Simulation summary

Compound, System, Method, Remark, Result
"TiO₂:B,Ta (rutile, 1 B_Ti + 1 Ta_Ti in 16 f.u.)", "minimum-energy configuration among those tried, relaxed to σ = 0, SG P1, ideal rutile axes a ≤ b, one domain, 0 K, constant strain", LDA, "the same calculation in r2SCAN+rVV10 missed its lab check; the rutile cell can't hold a distortion that may lower it; the cell is polar, so this may be a frozen ferroelectric's response; undoped rutile TiO2 comes out much too soft", "c-axis relative permittivity between −1 and +1 MV/cm 144; induced dipole moment per unit volume at 1 MV/cm along +c or −c, whichever is dielectrically stiffer 12.47 μC/cm²; volumetric energy density stored at a c-axis bias of 1 MV/cm of the stiffer polarity 5.93 J/cm³; field-induced polarisation along c at 1 MV/cm, softer sense 12.86 μC/cm²; capacitive energy density at a c-axis field of 1 MV/cm (dielectrically softer polarity) 6.19 J/cm³"
perovskite BaTiO3 with 1 Y for Ba and 1 Al for Ti in 8 formula units, "one quasi-random cell, stress-free, space group Cm, pseudocubic axes a ≤ b ≤ c, single domain at 0 K and fixed strain", LDA, "the same calculation in r2SCAN+rVV10 missed its lab check; the cell is polar, so this may be a frozen ferroelectric's response", "ΔD/(ε_0 ΔE) along b between E = ±1 MV/cm 158; ΔP_b at 1 MV/cm (stiffer polarity) 10.03 μC/cm²; energy storage density at 1 MV/cm along b, in the stiffer direction 4.39 J/cm³; ΔP_b from 0 to 1 MV/cm (E ∥ b, softer sense) 17.81 μC/cm²; W_st (1 MV/cm, E ∥ b, softer sense) 6.26 J/cm³"
"defective SrZrO₃ (perovskite, 8 f.u. cell, 1 Sr vacancy + 1 O vacancy)", "minimum-energy configuration among those sampled, fully optimized, Pm symmetry, a ≤ b ≤ c in pseudocubic notation, monodomain, clamped-cell response at 0 K", LDA, not checked against measurements, c-axis relative permittivity between −1 and +1 MV/cm 29.2; field-induced polarization at 1 MV/cm along the c axis 2.49 μC/cm²; stored energy density ∫E dP from 0 to 1 MV/cm along c 1.25 J/cm³
"(Zn, H) co-doped anatase TiO₂ (1 Zn_Ti + 2 H_i in 16 f.u.)", "energetically most favorable arrangement found, stress-free cell (P1), referred to ideal anatase axes with a ≤ b, mechanically clamped single-domain response at 0 K", PBEsol, the same calculation in r2SCAN+rVV10 missed its lab check, "ΔD/(ε_0 ΔE) along b between E = ±1 MV/cm 62.7; ΔP_b at 1 MV/cm (stiffer polarity) 5.14 μC/cm²; energy storage density at 1 MV/cm along b, in the stiffer direction 2.49 J/cm³; ΔP_b from 0 to 1 MV/cm (E ∥ b, softer sense) 5.79 μC/cm²; W_st (1 MV/cm, E ∥ b, softer sense) 2.87 J/cm³"
"TiO₂:Bi,Ta (rutile, 1 Bi_Ti + 1 Ta_Ti in 16 f.u.)", "minimum-energy configuration among those tried, relaxed to σ = 0, SG P1, ideal rutile axes a ≤ b, one domain, 0 K, constant strain", r2SCAN+rVV10 with PBEsol's Born charges and ε∞, "this method missed its lab check; the rutile cell can't hold a distortion that may lower it; functionals disagree on how polar it is; seems to include a switch that may be irreversible; the cell is polar, so this may be a frozen ferroelectric's response; undoped rutile TiO2 comes out much too soft", "c-axis relative permittivity between −1 and +1 MV/cm 333; induced dipole moment per unit volume at 1 MV/cm along +c or −c, whichever is dielectrically stiffer 24.09 μC/cm²; volumetric energy density stored at a c-axis bias of 1 MV/cm of the stiffer polarity 10.75 J/cm³; field-induced polarisation along c at 1 MV/cm, softer sense 34.65 μC/cm²; capacitive energy density at a c-axis field of 1 MV/cm (dielectrically softer polarity) 9.61 J/cm³"
"(Zn, Ta) co-doped BaTiO₃ perovskite (1 Zn and 2 Ta on Ti sites per 8 f.u.)", "most stable arrangement identified, unstressed, Cm (No. 8), pseudo-cubic frame a ≤ b ≤ c, mechanically clamped monodomain at 0 K", PBEsol, "the same calculation in r2SCAN+rVV10 missed its lab check; the cell is polar, so this may be a frozen ferroelectric's response", "large-signal ε_r (E ∥ a, ±1 MV/cm) 72.2; change in a-axis polarization from 0 to 1 MV/cm for the field polarity with the smaller response 5.78 μC/cm²; energy storage density at 1 MV/cm along the a axis, in the stiffer sense 2.75 J/cm³; induced dipole moment per unit volume along a at 1 MV/cm (softer bias polarity) 6.83 μC/cm²; stored energy density at 1 MV/cm along a (softer field polarity) 3.36 J/cm³"
rutile TiO₂ with 1 Ti replaced by La and 1 O by Cl in a supercell of 16 formula units, "most stable configuration found, fully relaxed cell, monoclinic Cm, parent rutile axes with a ≤ b, monodomain, constant strain, T = 0 K", PBEsol, "the same calculation in r2SCAN+rVV10 missed its lab check; the rutile cell can't hold a distortion that may lower it; functionals disagree on whether it's polar; the cell is polar, so this may be a frozen ferroelectric's response; its symmetry isn't settled; undoped rutile TiO2 comes out much too soft", "ΔD/(ε_0 ΔE) along b between E = ±1 MV/cm 105; ΔP_b at 1 MV/cm (stiffer polarity) 8.62 μC/cm²; energy storage density at 1 MV/cm along b, in the stiffer direction 3.20 J/cm³; ΔP_b from 0 to 1 MV/cm (E ∥ b, softer sense) 9.78 μC/cm²; W_st (1 MV/cm, E ∥ b, softer sense) 4.16 J/cm³"
perovskite-type NaTaO₃, "monodomain P1 phase in a (001) film, misfit strain u_m = +2%, pseudocubic axes a ≤ b, constant-strain conditions, T = 0 K", r2SCAN+rVV10 with PBEsol's Born charges and ε∞, "this method missed its lab check; the cell is polar, so this may be a frozen ferroelectric's response; the soft mode is very sensitive to the pseudopotentials", out-of-plane ε_r between E = −1 and +1 MV/cm 70.8; induced polarization along the film normal at E = 1 MV/cm (stiffer bias polarity) 5.82 μC/cm²; out-of-plane W_st at 1 MV/cm (stiffer field polarity) 2.88 J/cm³
Ba-doped rock-salt SrO (2 Ba replacing Sr in 16 formula units), "one quasi-random cell, stress-free, space group Fmmm, pseudocubic axes a ≤ b ≤ c, single domain at 0 K and fixed strain", PBEsol, not checked against measurements, c-axis relative permittivity between −1 and +1 MV/cm 24.2; field-induced polarization at 1 MV/cm along the c axis 2.05 μC/cm²; stored energy density ∫E dP from 0 to 1 MV/cm along c 1.02 J/cm³
perovskite BaTiO₃ with 1 Ba replaced by Nd and 1 Ti by Al in a supercell of 8 formula units, "single stress-free SQS, space group R3m, pseudocubic axes a ≤ b ≤ c, single-domain response at 0 K and constant strain", PBEsol, "the same calculation in r2SCAN+rVV10 missed its lab check; seems to include a switch that may be irreversible; the cell is polar, so this may be a frozen ferroelectric's response", "c-axis relative permittivity between −1 and +1 MV/cm 224; induced dipole moment per unit volume at 1 MV/cm along +c or −c, whichever is dielectrically stiffer 6.65 μC/cm²; volumetric energy density stored at a c-axis bias of 1 MV/cm of the stiffer polarity 3.06 J/cm³; field-induced polarisation along c at 1 MV/cm, softer sense 32.78 μC/cm²; capacitive energy density at a c-axis field of 1 MV/cm (dielectrically softer polarity) 8.64 J/cm³"